Computed values

KAgH2O2 (Pm) / MACE-MPA-0 (machine-learned potential) (remark: without LO-TO splitting) / top zone-centre optical mode: 3644 cm-1